When [Cd(H3SiO4)(H2O)5]⁺ in aqueous solution (octahedral, singlet, ligand bound by 1 O, protonated at O ×3; ligand, in any protonation state: silicate) is calculated with B3LYP-D4/C-PCM with no outer waters, the r(O–H) for the most positive H is 0.971 Å, the ZPVE is 442.2 kJ mol⁻¹ and the coordination number of Cd is 6.
When [SiO2(C2H5O2)(OH)]2- in aqueous media (tetrahedral, singlet, ligand bound by 1 alcohol O, protonated at alcohol O; ligand, in any protonation state: ethylene glycol) is calculated with B3LYP-D4/C-PCM with no outer waters, the r(O–H) for the most positive H is 0.967 Å, the ZPVE is 251.0 kJ mol⁻¹ and the coordination number of Si is 4.
When [Cu(NO3)(H2O)5]⁺ in aqueous solution (octahedral, doublet, ligand bound by 1 O; ligand, in any protonation state: nitrate) is calculated with B3LYP-D4/C-PCM with no outer waters, the r(O–H) for the most positive H is 0.972 Å, the ZPVE is 362.8 kJ mol⁻¹ and the coordination number of Cu is 6.
We ran B3LYP-D4/C-PCM with no outer waters on [Si(C2O4)(OH)4]2- in aqueous media (octahedral, singlet, ligand bound by 2 carboxyl O; ligand, in any protonation state: oxalate) and found that its r(O–H) for the most positive H is 0.966 Å, its ZPVE is 218.4 kJ mol⁻¹ and its coordination number of Si is 6.